Calculated properties

With DFT (LDA), we obtain for CV2 (P-3m1) (-2.4% uniaxial strain along [11-20]) a density of electronic states g(E) within roughly 0.2 eV on either side of the Fermi level of 0.542 states/eV per atom, an E(ε) − E(0) of 6.964 meV per atom and an axial stress under uniaxial loading (tensile positive) of -9.317 GPa.
With optB86b-vdW, we obtain for CuNiTe (#216) a density of electronic states g(E) within roughly 0.2 eV on either side of the Fermi level of 0.527 states/eV per atom and an average Fermi velocity of 5.854 10⁵ m/s.